DFT results

Calculations on the reaction B-O + HF → B-F + H-O of one molecule with one B-O bond in Si28B6P4O75 glass (a borophosphosilicate with Si, B and P in the atomic proportions 14:3:2) (at one 1.35 Å bond picked for a low transition state, with the attacked B bonded to 3 O, and the leaving O to 1 B and 1 Si at an angle of 155° to the bond, in the product) with r²SCAN+rVV10 (remark: the glass is a bond-switching model; other bonds change too; the molecule splits at another bond first) yield a distance from the attacked B to the leaving O of 3.37 Å, a distance from the attacked B to the molecule's F of 1.33 Å, a distance from the molecule's F to the transferred H of 3.30 Å and a distance from the leaving O to the transferred H of 1.00 Å.